{"compound": "CH3CHOH adsorbed on Ru(0001) precovered with 1.9 chd per nm²", "system": "1.59 nm² cell, chd: 1,3-cyclohexadiene", "method": "rev-vdW-DF2", "sum of net atomic Bader charges over the adsorbate [e]": -0.27, "work function change upon adsorption, ΔΦ [eV]": 0.16, "top harmonic vibrational frequency of the adsorbed species [cm⁻¹]": 3426}